adsorbate-free Ru(0001), C atom (in C8H10O2Ru; bonded to 3 C and Ru; one of 2 alike) of the adsorbed product of the step Ru(dmbd)(CO)3 → Ru(dmbd)(CO)2* + CO* (dmbd = 2,3-dimethylbutadiene), θ = 0.99 nm⁻² | r2SCAN on r2SCAN+rVV10 geometries (remark: the product may have lower forms; a charge-transfer final state, so the main line may lie higher) | Bader charge on C in the core-hole state, including the charge of the hole -1.21 e | Bader electrons gained by the adsorbate upon core-hole creation (overestimates the charge transfer) 0.85
Cl-covered Si(100)-p(2×1) with all dimers doubly occupied (one Cl per dimer Si), C atom (in C3H6O; bonded to O and 2 C, and to Si of the surface) of reacted acetone (inserted into a surface Si-Si bond), θ = 0.85 nm⁻² | r2SCAN on r2SCAN+rVV10 geometries (remark: other products may be lower) | ground-state Bader charge of C -0.16 e | Bader charge on C in the core-hole state, including the charge of the hole -0.85 e | Bader electrons gained by the adsorbate upon core-hole creation (overestimates the charge transfer) 0.40